DFT results

1. monoclinic CeLiClF₄ (#12): DFT (r2SCAN) mean Bader basin volume V_Bader of Li 3.1 Å^3, mean Bader basin volume V_Bader of Ce 15.3 Å^3, mean Bader basin volume V_Bader of Cl 31.2 Å^3, mean Bader basin volume V_Bader of F 16.3 Å^3
2. Hf6MnP2 (P-62m): DFT (r2SCAN) Hf 5d orbital occupancy per atom 3.1, hafnium 5d band centre (filled states only, Fermi level at zero) -2.13 eV, Mn 3d orbital occupancy per atom 5.8, manganese 3d band centre (filled states only, Fermi level at zero) -2.35 eV, P 3p orbital occupancy per atom 3.8, phosphorus 3p band centre (filled states only, Fermi level at zero) -4.24 eV
3. tetragonal InZn₄Pt₃Sr₂ (#115): DFT (r2SCAN) unscreened Drude plasma energy 4.57 eV, minimum unscreened plasma energy over polarizations 3.38 eV, ħω of the lowest plasmon 11.38 eV, plasmonic quality factor −ε1/ε2 at 633 nm 0.52, absorptance averaged over the solar spectrum in the opaque limit 33 %, visible transmittance T_vis at a film thickness of 10 nm 31 %
4. monoclinic PrP₅ (#11): DFT (r2SCAN) elastic shear modulus 36.6 GPa, Young's modulus (Y) 92.3 GPa, Poisson's ratio 0.26, theoretical density 3.73 g cm⁻³, modulus of hydrostatic compression 58.9 GPa, universal elastic anisotropy index 0.83
5. K2Sn(NH2)6 (R-3): DFT (r2SCAN) DOS effective mass md* of the conduction band 0.45 m0, Nc at room temperature 7.7e+18 cm^-3, E_CB2 − E_CB1 2.59 eV, mh* 7.7 m0, mdh* 12 m0, Nv at room temperature 1.1e+21 cm^-3
6. Ca2MnPt3Ga4 (P-4m2): DFT (r2SCAN) shortest Pt–Ga distance 2.50 angstrom, shortest Mn–Ga distance 2.57 angstrom, shortest Ca–Ga distance 3.17 angstrom
7. monoclinic C₁₈H₃₈N₄O₇ (#5): r²SCAN+rVV10 shifted to the HSE06 gap static refractive index n(0) 1.57, optical dielectric constant 2.46, optical constant n at 589 nm 1.58, birefringence Δn at long wavelengths 0.047, birefringence (λ = 589 nm) 0.048, Abbe coefficient 61
8. monoclinic C₁₈H₁₄N₄OS (#4): r²SCAN+rVV10 V/N 9.8 Å^3/atom
9. hexagonal Rh₃HfGe₂ (#194): DFT (r2SCAN) mean ε2 over 800–2500 nm (interband only, no Drude term) 26
10. orthorhombic SnMg (#59): DFT (r2SCAN) reflectance at 450 nm 76 %, reflectance at 550 nm 74 %, reflectance at 633 nm 69 %, reflectance at 650 nm 68 %
11. triclinic C₁₂H₉Cl₄NO₂ (#2): r²SCAN+rVV10 V/N 11.3 Å^3/atom
12. Cs3TlO3 (C2/m): hybrid DFT (HSE06) calculated bandgap energy 3.05 eV